First-principles data

orthorhombic ordered Sc0.5In0.25Ga0.25N (Pmm2, #25), ε_biax = -0.5% in the (001) plane; DFT-PBE (remark: doubtful); hole effective mass (harmonic mean over directions): 0.610 m0
monoclinic CdSn2GeO4 (Cm, #8), P = 4.5 GPa; optB88-vdW (remark: doubtful); hole effective mass (harmonic mean over directions): 1.496 m0
SrPbHf2O6 (P4/mmm); DFT-PBEsol (remark: doubtful); hole effective mass (harmonic mean over directions): 1.488 m0
hexagonal ordered In0.5Ga0.5Se (P6_3mc, #186); r2SCAN+rVV10; hole effective mass (harmonic mean over directions): 0.247 m0
monoclinic ordered W0.5Mo0.5SSe (Pm, #6); DFT (LDA); hole effective mass (harmonic mean over directions): 0.759 m0
orthorhombic InSc2Al3N6 (Amm2, #38); mBJ; hole effective mass (harmonic mean over directions): 0.713 m0
trigonal WSSe (P-3m1, #164), ε_biax = -1% in the (0001) plane; GFN1-xTB (tight binding); hole effective mass (harmonic mean over directions): 0.796 m0; E(ε) − E(0): 2.483 meV per atom; direction-averaged in-plane stress σip (positive for tension): -2.261 GPa
GeP, sheet; GLLB-SC; hole effective mass (harmonic mean over directions): 0.347 m0
H2CdGeO4 (Pm); mBJ (remark: doubtful); hole effective mass (harmonic mean over directions): 1.998 m0
rhombohedral NaBiO2 (R-3m, #166); DFT (LDA); hole effective mass (harmonic mean over directions): 2.563 m0
tetragonal NaCuO (P4/mmm, #123); PBE+U (remark: doubtful); hole effective mass (harmonic mean over directions): 0.897 m0
trigonal ordered Mg0.25Hg0.375Zn0.375S (P3m1, #156); DFT-PBE; hole effective mass (harmonic mean over directions): 0.341 m0
Pb3ZrSn2O9 (Cmmm); DFT-PBEsol (remark: doubtful); hole effective mass (harmonic mean over directions): 1.734 m0
Li2CdSnS4 (Pmn21), +1.5% biaxial strain in the (010) plane; DFT-r2SCAN; hole effective mass (harmonic mean over directions): 0.715 m0; E(ε) − E(0): 2.088 meV per atom; direction-averaged in-plane stress σip (positive for tension): 1.063 GPa
In5AlAs6 (P-4m2), at 6 GPa; AM05; hole effective mass (harmonic mean over directions): 0.085 m0
monoclinic TaNbO5 (P2/m, #10); DFT-r2SCAN (remark: doubtful); hole effective mass (harmonic mean over directions): 5.545 m0